Calculated properties

Within r2SCAN, KNa2IrN2 in Pnnm is found to have a mean electron mass of 2.80 electron masses. Within r2SCAN+rVV10, K2LaPmTe4 in #10 is found to have a mean electron mass of 0.57 electron masses.